Simulation summary

crystal & symmetry & functional & result \\
\hline
LaAuGe & P6$_3$mc, No. 186 & r2SCAN & number of 5d electrons per lanthanum atom in filled states 2.0; occupied La 5d band center relative to the Fermi level -2.95 eV; number of 4f electrons per lanthanum atom in filled states 0.2; occupied La 4f band center relative to the Fermi level -2.10 eV; number of 5d electrons per gold atom in filled states 9.5; occupied Au 5d band center relative to the Fermi level -5.35 eV \\
ZrPd$_{12}$Cu$_6$ & R$\bar{3}$, No. 148 & r2SCAN & number of 4d electrons per zirconium atom in filled states 2.7; occupied Zr 4d band center relative to the Fermi level -3.27 eV; number of 4d electrons per palladium atom in filled states 9.4; occupied Pd 4d band center relative to the Fermi level -2.68 eV; number of 3d electrons per copper atom in filled states 9.8; occupied Cu 3d band center relative to the Fermi level -2.15 eV \\
BaCa$_2$ZnS$_4$ & Cmcm, No. 63 & r2SCAN & number of 5p electrons per barium atom in filled states 6.0; occupied Ba 5p band centre relative to the VBM -12.15 eV; number of 3d electrons per zinc atom in filled states 10; occupied Zn 3d band centre relative to the VBM -6.26 eV; number of 3p electrons per sulfur atom in filled states 5.4; occupied S 3p band centre relative to the VBM -1.54 eV \\
Rb$_3$Cl$_2$F & Immm, No. 71 & r2SCAN+rVV10 & number of 4p electrons per rubidium atom in filled states 6.0; occupied Rb 4p band centre relative to the VBM -8.20 eV; number of 3p electrons per chlorine atom in filled states 5.8; occupied Cl 3p band centre relative to the VBM -0.41 eV; number of 2p electrons per fluorine atom in filled states 5.8; occupied F 2p band centre relative to the VBM -0.73 eV \\
CsMnF$_4$·2H$_2$O & C2/c, No. 15 & r2SCAN+U & number of 5p electrons per cesium atom in filled states 6.0; occupied Cs 5p band centre relative to the VBM -6.05 eV; number of 3d electrons per manganese atom in filled states 4.8; occupied Mn 3d band centre relative to the VBM -3.42 eV; number of 2p electrons per oxygen atom in filled states 5.1; occupied O 2p band centre relative to the VBM -4.09 eV \\
Na$_2$Li$_3$CuO$_4$ & C2/m, No. 12 & r2SCAN & number of 3d electrons per copper atom in filled states 9.0; occupied Cu 3d band centre relative to the VBM -3.05 eV; number of 2p electrons per oxygen atom in filled states 5.3; occupied O 2p band centre relative to the VBM -1.82 eV \\
AgAu$_3$Sn$_2$ & Cmcm, No. 63 & r2SCAN & number of 4d electrons per silver atom in filled states 9.9; occupied Ag 4d band center relative to the Fermi level -4.16 eV; number of 5d electrons per gold atom in filled states 9.7; occupied Au 5d band center relative to the Fermi level -4.96 eV; number of 5s electrons per tin atom in filled states 1.7; occupied Sn 5s band center relative to the Fermi level -7.23 eV \\
C$_{32}$H$_{16}$GeI$_2$N$_8$ & P$\bar{1}$, No. 2 & r2SCAN+rVV10 & number of 2p electrons per nitrogen atom in filled states 3.5; occupied N 2p band centre relative to the VBM -5.08 eV; number of 1s electrons per hydrogen atom in filled states 0.7; occupied H 1s band centre relative to the VBM -6.27 eV; number of 5p electrons per iodine atom in filled states 5.4; occupied I 5p band centre relative to the VBM -1.17 eV \\